First-principles data

1. LiCl (100)/AlGaN₂ (010) [wurtzite (10-10)] stack: r2SCAN+rVV10 work of separation per unit area 0.773 J/m2, shortest interatomic distance across the interface 1.92 Å, interface dipole potential -0.886 eV
2. Nb (110)/cubic LaAlO₃ (110): r2SCAN+rVV10 with HSE06 band edges (remark: this method failed a lab check: a barrier's change between two metals on one substrate) electron injection barrier 0.575 eV, hole injection barrier 4.29 eV
3. CuZn (110) coating on ζ-Fe2N-structured Mo₂C (110): r2SCAN+rVV10 interface separation energy 3.20 J/m2, min(W_sep, 2γ_metal) 3.20 J/m2, equilibrium contact angle 10.3 deg, film–substrate separation 1.86 Å
4. 1L-SnS/1L-GaS: r2SCAN+rVV10 interlayer binding energy 14.9 meV/Å^2, interfacial distance 3.47 Å, interface dipole energy 0.0536 eV